First-principles data

Compound & Symmetry & Method & Result \\
\hline
Ra2ZnPuO6 & Immm & r2SCAN+U & formation enthalpy -2.69 eV atom⁻¹ \\
Rb2PbSnCl6 & P21/c & r2SCAN+rVV10 & formation enthalpy -1.72 eV atom⁻¹ \\
La5In4Al & P4/mmm & r2SCAN & imaginary part of the dielectric constant due to interband transitions at 0.5 eV 16; imaginary part of the dielectric constant due to interband transitions at 0.75 eV 37; imaginary part of the dielectric constant due to interband transitions at 1 eV 52; imaginary part of the dielectric constant due to interband transitions at 1.25 eV 45; imaginary part of the dielectric constant due to interband transitions at 1.5 eV 35; imaginary part of the dielectric constant due to interband transitions at 2 eV 21 \\
Cu1 Ga1 Ir1 Mg3 Y3 & P-6 & r2SCAN & electron occupation of the 4s subshell per gallium atom 1.4; barycentre of the filled part of the Ga 4s band referenced to the Fermi energy -6.21 eV; electron occupation of the 4p subshell per gallium atom 2.9; barycentre of the filled part of the Ga 4p band referenced to the Fermi energy -1.67 eV \\
TiVIr6 & P4/mmm & r2SCAN & smallest iridium–iridium separation d$_{min}$ 2.67 angstrom; nearest-neighbour V–Ir distance 2.69 angstrom; nearest-neighbour Ti–Ir distance 2.71 angstrom \\
intermetallic TiPt$_{9}$Al$_{2}$ & P4/mmm & r2SCAN & ħω_p (intraband, unscreened) 3.73 eV; energy of the lowest plasmon mode 21.70 eV; solar absorptivity of the opaque material 40 %; luminous transmittance T$_{lum}$ for a 10 nm thin film 10 %; width of the photon-energy range with hyperbolic dispersion 0.00 eV; interband ε$_{2}$ averaged over 800–2500 nm 31 \\
intermetallic Sc$_{5}$Al$_{4}$ & P6$_{3}$/mcm & r2SCAN & total magnetic moment per atom 0.07 μ_B/atom \\
potassium cerium yttrium selenide K$_{3}$Ce$_{2}$YSe$_{6}$ & C2/m & r2SCAN+rVV10 & electron effective mass at 4° from the a axis 8.4 m_0; electron effective mass along the b axis 8.9 m_0; electron effective mass m$_{e}$* at 4° from the (001) normal 13 m_0 \\
intermetallic Ta$_{5}$Al$_{3}$ & C2/m & r2SCAN & electron occupation of the 5d subshell per tantalum atom 4.1; barycentre of the filled part of the Ta 5d band referenced to the Fermi energy -2.00 eV; electron occupation of the 3p subshell per aluminum atom 2.4; barycentre of the filled part of the Al 3p band referenced to the Fermi energy -2.92 eV \\
Br1 F6 K3 & P2$_{1}$/c & r2SCAN & mean atomic volume 19.2 A^3/atom \\
VFe4Ge & C2/m & r2SCAN & size of the Ge NMR quadrupolar coupling C$_{Q}$ 23.3 MHz; highest nuclear quadrupole resonance frequency of germanium 3.83 MHz \\
intermetallic La$_{3}$Cu$_{2}$Ga$_{4}$ & Cm & r2SCAN & DOS at E$_{F}$ 0.47 per eV per atom \\